Simulation summary

Within rev-vdW-DF2, a nanosheet of NbSSe (R3m, No. 160) (number of layers: 2) (remark: doubtful) is found to have a work function of 5.85 eV.